Simulation summary

- La4N4OY (space group C2/m): PBEsol ρ_calc 7.00 g cm⁻³, decomposition energy (negative if stable) 17 meV atom⁻¹, DOS at the Fermi level 0.18 per eV per atom
- Ni3Ti (space group P6_3/mmc): r2SCAN ρ_calc 8.16 g cm⁻³, decomposition energy (negative if stable) 15 meV atom⁻¹, E_coh per atom 5.11 eV/atom, DOS at the Fermi level 0.28 per eV per atom